Simulation summary

[r2SCAN+rVV10] bare Pt(111), reaction SiH2Cl2 → SiH2Cl* + Cl* (dissociative adsorption), 1.07 nm² cell (remark: its electronic state is in doubt): ZPE contribution to the overall reaction energy, from the separated reactants to the product = -0.01 eV